| crystal | symmetry | functional | volume [Å³ per atom] |
|---|---|---|---|
| NbVAu2 | P4/mmm, No. 123 | optB88-vdW | 16.6 |
| AgAuBr3Cl | Cc | rVV10 | 27.3 |
| LuHfNbO6 | P-31c, No. 163 | SevenNet-0 (machine-learned potential) | 13.0 |
| ordered CsSrP0.5As0.5 | P4mm, No. 99 | r²SCAN | 40.3 |